Simulation summary

compound, symmetry, system, functional, remark, result
GeO2-on-germanium system with (001) substrate orientation, -, Ge atom (bonded to 5 O at 1.75 to 2.00 Å; 3.3 Å from the defect's centre; 2.9 Å into the amorphous GeO2 from the interface) at interstitial H (charge -1; 0.1 Å into the amorphous GeO2 from the interface) in a stack, HSE06 ΔSCF, atoms' shifts narrowly missed their lab check; one small model of the interface; includes a wider rearrangement of the stack; atoms move off their sites; includes this model's interface dipole, Ge 2p binding energy minus its mean over interior atoms of the germanium without the defect 1.62 eV
Ge, -, "complex of Bi at a substitutional site and S at a substitutional site, at the measured lattice, charge +1, atom: Ge with 1 S at 2.40 Å and 3 Ge at 2.44 to 2.47 Å, 2.4 Å from the defect", HSE06 ΔSCF on r²SCAN geometries, such values missed their lab check; one k-point can split like atoms by about 0.3 eV, change in germanium 2p binding energy from its perfect-crystal value 0.80 eV
monoclinic ZrO2, -, "complex of a substitutional Al impurity at the Zr site and a substitutional Ge impurity at the Zr site, charge -3, atom: Ge with 3 O at 1.97 to 2.02 Å, part of the defect", HSE06 ΔSCF on r²SCAN geometries, such values missed their lab check, Ge 2p XPS chemical shift vs. Ge on the Zr site (q = 0) -2.23 eV
Al2O3-on-germanium system with (001) substrate orientation, -, "Ge atom (bonded to 1 F at 1.77 Å, 1 O at 1.89 Å and 2 Ge at 2.45 to 2.54 Å; bonded to the added F; 0.1 Å into the amorphous Al2O3 from the interface) at a Ge dangling bond (backed by three Ge) with added F (charge 0; 0.4 Å into the amorphous Al2O3 from the interface) in a stack", r²SCAN ΔSCF on HSE06 geometries, atoms' shifts narrowly missed their lab check; one small model of the interface; the defect has rebonded away from its first site, Ge 2p CLS vs. the same atom with the defect absent 0.75 eV
alpha-quartz GeO2, P3121, "complex of a substitutional F impurity at the O site and the O vacancy, charge -1, atom: Ge with 3 O at 1.78 to 1.79 Å and 1 Ge at 2.48 Å, 1.5 Å from the defect", HSE06 ΔSCF on r²SCAN geometries, such values missed their lab check, change in germanium 2p binding energy from its perfect-crystal value -1.19 eV
pseudomorphic Si0.5Ge0.5/Si(001), -, Ge atom (bonded to 2 Si at 2.40 to 2.41 Å and 2 Ge at 2.43 to 2.44 Å; 3.9 Å from the defect's centre; 4.9 Å into the Si0.5Ge0.5 from the interface) at a Si vacancy (charge -1; spin moment 1 μB; 2.1 Å into the Si0.5Ge0.5 from the interface) in a stack, r²SCAN ΔSCF on HSE06 geometries, atoms' shifts narrowly missed their lab check; one small model of the interface; the mean of any spin-split line, Ge 2p binding energy shift referenced to the average in the interior of defect-free Si0.5Ge0.5 -0.28 eV
alpha-Al2O3, R-3c, "Ge on Al's site next to Zr on Al's site, charge -2, atom: Ge with 3 O at 2.03 to 2.04 Å and 1 Al at 2.48 Å, part of the defect", PBEsol ΔSCF on r²SCAN geometries, such values missed their lab check, Ge 2p XPS chemical shift vs. Ge on the Al site (q = +1) -4.73 eV
cubic Y2O3, Ia-3, "Ge on Y's site next to Hf on Y's site, charge -2, on the Y site with 6 O at 2.28 Å and the Y site with 6 O at 2.25 to 2.33 Å, atom: Ge with 2 O at 2.00 to 2.04 Å, part of the defect", PBEsol ΔSCF on r²SCAN geometries, such values missed their lab check, Ge 2p XPS chemical shift vs. Ge on the Y site (q = +1) -3.55 eV
zinc-blende SiGe, -, "substitutional Au impurity at the Si site, an ordered alloy, charge -1, atom: Ge with 3 Si at 2.35 to 2.39 Å and 1 Au at 2.44 Å, 2.4 Å from the defect", HSE06 ΔSCF on r²SCAN geometries, such values missed their lab check; the ground state's spin is unsure; one k-point can split like atoms by about 0.3 eV, change in germanium 2p binding energy from its perfect-crystal value -0.86 eV
hexagonal La2O3, -, "complex of a substitutional Ge impurity at the La site and a substitutional Zr impurity at the La site, charge -2, atom: Ge with 3 O at 1.99 to 2.58 Å and 1 La at 3.19 Å, part of the defect", r²SCAN ΔSCF, such values missed their lab check, "Ge 2p XPS chemical shift vs. Ge on the La site (q = +1) -2.77 eV; Ge 2p BE shift due to initial-state effects, relative to the Ge-on-La defect at q = +1 -1.89 eV; final-state relaxation contribution to the Ge 2p BE shift (reference: Ge on the La sublattice at charge +1) -0.88 eV"